Computed values

Formula, Space group, Method, Valence spin splitting [meV], Valence spin splitting coefficient α [eV Å], Conduction spin splitting [meV], Conduction spin splitting coefficient α [eV Å]
HgMg₂Cs₃F₉, P3̄m1, r2SCAN+SOC, 0.00, 0.00, 0.00, 0.00